Relaxed structures from a DFT study of ZnEt2 adsorbed on GaAs(110), with one OH on each top Ga and one H on each top As

They can include metastable forms and reference structures, such as a clean host or a free molecule. Learned potentials proposed many of the starting structures, and made any amorphous part.

A slab (As30C4Ga30H34O12Zn), relaxed in r2SCAN+rVV10 with the first 42 atoms held:
111
Lattice="11.9803 0 0 0 11.2952 0 0 0 36" pbc="T T F"
H 0.693 4.458 5.005
H 4.683 4.457 5.003
H 8.671 4.458 5
H 0.688 10.106 5.002
H 4.677 10.106 5
H 8.676 10.107 5.001
O 3.862 4.509 5.504
O 7.853 4.507 5.505
O 11.853 4.505 5.507
O 3.858 10.156 5.505
O 7.857 10.155 5.505
O 11.848 10.156 5.504
H 2.028 2.266 5.864
H 6.022 2.264 5.863
H 10.014 2.266 5.864
H 2.027 7.912 5.863
H 6.022 7.912 5.863
H 10.016 7.911 5.863
Ga 0.007 5.607 6.942
Ga 4 5.609 6.94
Ga 7.993 5.608 6.941
Ga 0.006 11.257 6.94
Ga 3.999 11.257 6.94
Ga 7.994 11.256 6.94
As 2.003 1.36 7.065
As 5.997 1.359 7.064
As 9.991 1.36 7.066
As 2.004 7.007 7.065
As 5.997 7.007 7.065
As 9.991 7.006 7.065
Ga 1.995 2.848 9.015
Ga 5.989 2.847 9.014
Ga 9.982 2.848 9.015
As 0 4.254 8.992
As 3.993 4.253 8.988
As 7.986 4.253 8.988
Ga 1.995 8.495 9.015
Ga 5.989 8.495 9.014
Ga 9.983 8.493 9.014
As -0.001 9.901 8.988
As 3.993 9.901 8.988
As 7.987 9.9 8.988
Ga -0.001 0.012 10.982
Ga 7.982 0.002 10.994
As 2.001 1.413 10.994
As 5.988 1.42 10.988
As 9.979 1.416 10.998
Ga -0.001 5.633 11.011
Ga 3.984 5.657 10.987
Ga 7.994 5.657 10.986
As 1.99 7.064 10.987
As 5.989 7.063 10.998
As 9.989 7.065 10.99
Ga 3.997 11.29 10.999
Ga 5.99 2.906 12.923
Ga 2.001 2.811 12.996
Ga 9.976 2.816 13.002
As -0.001 4.222 13.018
As 3.97 4.261 12.986
As 8.007 4.264 12.985
Ga 1.994 8.493 12.963
Ga 5.994 8.47 12.999
Ga 9.981 8.514 12.954
As 0.003 9.902 12.971
As 4.002 9.894 13.012
As 7.976 9.905 13.005
As 5.996 1.474 14.874
As 1.992 7.015 14.905
As 6.003 6.955 14.944
As 9.996 7.034 14.892
Ga 4.07 0.006 15.029
Ga 7.915 0.001 15.035
As 2.009 1.317 14.962
As 9.986 1.309 14.964
Ga 3.975 5.585 15.045
Ga 11.978 5.617 15.039
Ga 0.011 11.188 15.043
Ga 8.032 5.593 15.051
H 2.033 2.254 16.138
H 5.996 2.366 16.084
H 6.017 7.863 16.143
H 10.048 7.933 16.099
H 1.965 7.955 16.081
H 10.008 2.23 16.154
O 11.938 9.922 16.346
O 3.845 4.349 16.367
O 8.108 4.472 16.468
O 11.764 4.54 16.485
O 4.342 10.201 16.48
O 7.426 10.258 16.459
H 5.295 10.113 16.651
H 8.982 4.489 16.875
H 8.152 9.836 16.928
H 0.555 4.527 17.061
H 4.062 4.705 17.235
H 0.343 10.232 17.174
H 3.888 7.364 17.388
H 1.474 0.426 17.771
H 3.852 1.305 17.857
H 1.49 6.771 18.076
Zn 2.974 9.619 18.101
C 3.449 7.724 18.327
C 2.174 0.067 18.537
C 3.242 1.149 18.751
C 2.323 6.792 18.787
H 2.652 5.754 18.926
H 2.808 2.121 19.014
H 4.267 7.692 19.059
H 1.571 11.262 19.447
H 3.932 0.88 19.555
H 1.903 7.117 19.742

A slab (As30C4Ga30H34O12Zn), relaxed in r2SCAN+rVV10 with the first 42 atoms held:
111
Lattice="11.9803 0 0 0 11.2952 0 0 0 36" pbc="T T F"
H 0.693 4.458 5.005
H 4.683 4.457 5.003
H 8.671 4.458 5
H 0.688 10.106 5.002
H 4.677 10.106 5
H 8.676 10.107 5.001
O 3.862 4.509 5.504
O 7.853 4.507 5.505
O 11.853 4.505 5.507
O 3.858 10.156 5.505
O 7.857 10.155 5.505
O 11.848 10.156 5.504
H 2.028 2.266 5.864
H 6.022 2.264 5.863
H 10.014 2.266 5.864
H 2.027 7.912 5.863
H 6.022 7.912 5.863
H 10.016 7.911 5.863
Ga 0.007 5.607 6.942
Ga 4 5.609 6.94
Ga 7.993 5.608 6.941
Ga 0.006 11.257 6.94
Ga 3.999 11.257 6.94
Ga 7.994 11.256 6.94
As 2.003 1.36 7.065
As 5.997 1.359 7.064
As 9.991 1.36 7.066
As 2.004 7.007 7.065
As 5.997 7.007 7.065
As 9.991 7.006 7.065
Ga 1.995 2.848 9.015
Ga 5.989 2.847 9.014
Ga 9.982 2.848 9.015
As 0 4.254 8.992
As 3.993 4.253 8.988
As 7.986 4.253 8.988
Ga 1.995 8.495 9.015
Ga 5.989 8.495 9.014
Ga 9.983 8.493 9.014
As -0.001 9.901 8.988
As 3.993 9.901 8.988
As 7.987 9.9 8.988
Ga 3.989 0.004 10.995
Ga 7.991 0.008 10.984
As 1.993 1.418 10.99
As 5.989 1.414 10.988
As 9.986 1.42 11
Ga 7.988 5.64 11.001
Ga 3.996 5.656 10.987
Ga 11.974 5.656 10.992
As 1.996 7.064 11
As 5.993 7.062 10.985
As 9.979 7.064 10.995
Ga 11.978 11.291 10.998
Ga 1.993 2.877 12.947
Ga 5.993 2.83 12.974
Ga 9.978 2.825 13.003
As 7.986 4.248 13.016
As 4.006 4.257 12.99
As 11.965 4.253 12.992
Ga 1.999 8.483 12.992
Ga 5.987 8.504 12.95
Ga 9.979 8.483 12.982
As 0 9.887 13
As 3.987 9.906 13.003
As 7.99 9.895 12.971
As 6.012 1.349 14.924
As 2.006 1.397 14.88
As 2.01 6.984 14.947
As 6 7.061 14.908
As 10.002 1.314 14.95
Ga 0 5.59 15.034
Ga 4.047 5.631 15.022
Ga 7.966 5.636 15.05
As 9.987 7.01 14.95
Ga 0.048 11.24 15.049
Ga 7.993 11.209 15.025
Ga 3.994 11.268 15.045
H 10.016 2.224 16.149
H 1.931 2.291 16.093
H 6.059 2.301 16.09
H 2.034 7.894 16.145
H 9.988 7.94 16.133
H 6.002 7.998 16.079
O 7.925 9.93 16.306
O 11.926 4.368 16.384
O 3.734 10.1 16.413
H 3.717 3.778 16.513
O 7.769 4.486 16.463
O 4.287 4.554 16.489
O 0.154 10.146 16.485
H 1.062 10.114 16.811
H 8.571 4.404 16.99
H 0.153 4.745 17.244
H 8.144 10.229 17.194
H 4.196 10.352 17.22
H 4.241 1.803 17.461
H 7.782 7.176 17.569
H 5.263 7.002 17.951
H 6.711 2.043 18.091
Zn 5.942 4.524 18.059
C 4.588 1.888 18.499
C 5.93 2.618 18.605
C 5.973 6.431 18.563
C 7.338 7.125 18.569
H 4.617 0.865 18.9
H 7.292 8.158 18.936
H 3.798 2.412 19.045
H 8.055 6.594 19.203
H 5.556 6.474 19.578
H 6.237 2.619 19.659

A slab (As30C4Ga30H34O12Zn), relaxed in r2SCAN+rVV10 with the first 42 atoms held:
111
Lattice="11.9803 0 0 0 11.2952 0 0 0 36" pbc="T T F"
H 0.693 4.458 5.005
H 4.683 4.457 5.003
H 8.671 4.458 5
H 0.688 10.106 5.002
H 4.677 10.106 5
H 8.676 10.107 5.001
O 3.862 4.509 5.504
O 7.853 4.507 5.505
O 11.853 4.505 5.507
O 3.858 10.156 5.505
O 7.857 10.155 5.505
O 11.848 10.156 5.504
H 2.028 2.266 5.864
H 6.022 2.264 5.863
H 10.014 2.266 5.864
H 2.027 7.912 5.863
H 6.022 7.912 5.863
H 10.016 7.911 5.863
Ga 0.007 5.607 6.942
Ga 4 5.609 6.94
Ga 7.993 5.608 6.941
Ga 0.006 11.257 6.94
Ga 3.999 11.257 6.94
Ga 7.994 11.256 6.94
As 2.003 1.36 7.065
As 5.997 1.359 7.064
As 9.991 1.36 7.066
As 2.004 7.007 7.065
As 5.997 7.007 7.065
As 9.991 7.006 7.065
Ga 1.995 2.848 9.015
Ga 5.989 2.847 9.014
Ga 9.982 2.848 9.015
As 0 4.254 8.992
As 3.993 4.253 8.988
As 7.986 4.253 8.988
Ga 1.995 8.495 9.015
Ga 5.989 8.495 9.014
Ga 9.983 8.493 9.014
As -0.001 9.901 8.988
As 3.993 9.901 8.988
As 7.987 9.9 8.988
Ga 3.99 0.006 10.986
Ga 7.987 0.006 10.99
As 1.993 1.416 10.997
As 5.989 1.415 10.997
As 9.987 1.417 10.986
Ga 3.991 5.633 11.006
Ga 0.01 5.657 10.991
Ga 7.976 5.659 10.985
As 2.003 7.066 10.994
As 5.981 7.065 10.99
As 9.984 7.063 10.994
Ga 0.003 11.291 10.999
Ga 9.985 2.909 12.915
Ga 1.991 2.813 13.002
Ga 5.994 2.817 12.999
As 3.992 4.223 13.012
As 0.02 4.265 12.993
As 7.965 4.263 12.984
Ga 1.998 8.475 12.988
Ga 5.988 8.507 12.959
Ga 9.979 8.491 12.976
As 0.002 9.894 13.011
As 3.987 9.896 12.98
As 7.99 9.909 12.999
As 9.986 1.464 14.856
As 2.018 6.984 14.935
As 5.993 7.023 14.899
As 9.987 6.991 14.915
Ga 8.059 0 15.029
Ga 11.918 0.007 15.026
As 1.995 1.323 14.972
As 5.995 1.315 14.962
Ga 7.979 5.614 15.032
Ga 3.99 11.19 15.049
Ga 0.014 5.59 15.058
Ga 4.024 5.59 15.052
H 10.021 2.343 16.076
H 2.032 7.909 16.125
H 5.95 7.924 16.105
H 9.947 7.896 16.114
H 6.005 2.238 16.15
H 1.99 2.257 16.151
O 4.077 9.912 16.337
O 11.885 4.374 16.399
O 4.036 4.481 16.482
O 7.772 4.536 16.479
O 11.635 10.224 16.487
O 8.547 10.271 16.462
H 10.68 10.13 16.65
H 4.882 4.506 16.943
H 7.822 9.839 16.922
H 8.593 4.404 16.963
H 0.351 4.67 17.201
H 3.676 10.195 17.168
H 11.915 7.409 17.362
H 2.528 0.355 17.735
H 0.175 1.259 17.966
H 2.16 6.482 18.134
Zn 1.005 9.573 18.108
C 0.365 7.729 18.319
C 1.869 11.286 18.534
C 0.829 1.083 18.824
C 1.345 6.675 18.838
H 0.863 5.709 19.043
H 11.49 7.798 19.005
H 1.292 2.043 19.079
H 2.52 11.162 19.407
H 0.18 0.808 19.66
H 1.813 6.984 19.776

A slab (As30C4Ga30H34O12Zn), relaxed in r2SCAN+rVV10 with the first 42 atoms held:
111
Lattice="11.9803 0 0 0 11.2952 0 0 0 36" pbc="T T F"
H 0.693 4.458 5.005
H 4.683 4.457 5.003
H 8.671 4.458 5
H 0.688 10.106 5.002
H 4.677 10.106 5
H 8.676 10.107 5.001
O 3.862 4.509 5.504
O 7.853 4.507 5.505
O 11.853 4.505 5.507
O 3.858 10.156 5.505
O 7.857 10.155 5.505
O 11.848 10.156 5.504
H 2.028 2.266 5.864
H 6.022 2.264 5.863
H 10.014 2.266 5.864
H 2.027 7.912 5.863
H 6.022 7.912 5.863
H 10.016 7.911 5.863
Ga 0.007 5.607 6.942
Ga 4 5.609 6.94
Ga 7.993 5.608 6.941
Ga 0.006 11.257 6.94
Ga 3.999 11.257 6.94
Ga 7.994 11.256 6.94
As 2.003 1.36 7.065
As 5.997 1.359 7.064
As 9.991 1.36 7.066
As 2.004 7.007 7.065
As 5.997 7.007 7.065
As 9.991 7.006 7.065
Ga 1.995 2.848 9.015
Ga 5.989 2.847 9.014
Ga 9.982 2.848 9.015
As 0 4.254 8.992
As 3.993 4.253 8.988
As 7.986 4.253 8.988
Ga 1.995 8.495 9.015
Ga 5.989 8.495 9.014
Ga 9.983 8.493 9.014
As -0.001 9.901 8.988
As 3.993 9.901 8.988
As 7.987 9.9 8.988
Ga -0.001 0.011 10.981
Ga 7.982 0.001 10.994
As 2.001 1.412 10.996
As 5.987 1.419 10.987
As 9.979 1.415 10.997
Ga 0.002 5.635 11.009
Ga 3.98 5.657 10.989
Ga 7.995 5.66 10.983
As 1.99 7.069 10.995
As 5.988 7.062 10.995
As 9.991 7.066 10.99
Ga 3.995 11.288 11.001
Ga 5.992 2.911 12.916
Ga 2 2.805 13.001
Ga 9.975 2.819 12.996
As 0.002 4.22 13.014
As 3.968 4.259 12.989
As 8.008 4.268 12.98
Ga 1.992 8.497 12.978
Ga 5.992 8.468 12.994
Ga 9.98 8.511 12.957
As 0 9.903 12.972
As 4.002 9.894 13.016
As 7.975 9.904 13.005
As 6 1.485 14.866
As 1.987 7.008 14.921
As 6 6.954 14.935
As 9.99 7.03 14.895
Ga 4.082 0.009 15.031
Ga 7.917 0.008 15.029
As 2.009 1.304 14.97
As 9.984 1.319 14.96
Ga 3.976 5.583 15.048
Ga 8.025 5.59 15.048
Ga 11.968 5.613 15.036
Ga 11.978 11.186 15.045
H 10.002 2.24 16.15
H 6.001 2.373 16.079
H 1.95 7.919 16.121
H 6.021 7.864 16.13
H 10.047 7.928 16.101
H 2.04 2.236 16.151
O 11.868 9.909 16.331
O 3.83 4.36 16.382
O 8.084 4.464 16.462
O 11.745 4.547 16.49
O 4.406 10.228 16.485
O 7.422 10.273 16.458
H 5.367 10.144 16.62
H 8.948 4.489 16.89
H 8.142 9.842 16.928
H 0.584 4.402 16.974
H 4.078 4.721 17.24
H 0.283 10.181 17.166
H 3.957 7.306 17.36
H 1.6 0.213 17.654
H 3.865 1.246 18.07
Zn 3.171 9.545 18.175
H 6.031 8.485 18.318
C 3.961 7.76 18.36
C 2.191 11.207 18.529
C 3.144 1.065 18.873
H 5.89 6.826 18.886
C 5.397 7.806 18.898
H 2.616 2.009 19.05
H 3.347 7.107 18.99
H 1.468 11.071 19.341
H 3.725 0.852 19.774
H 5.425 8.164 19.929
